Simulation summary

O vacancy with added F near the interface of SiO2 on the polar faces of 4H-SiC (model 3), a-SiO₂, 0.8 Å from interface 1 with the Si-terminated (0001) face of 4H-SiC
functional: HISS
remark: one site in one model; the passivant doesn't stay bonded at the defect; the same calculation in HSE06 missed its lab check
defect level (0/-1) above EV of 4H-SiC: 2.79 eV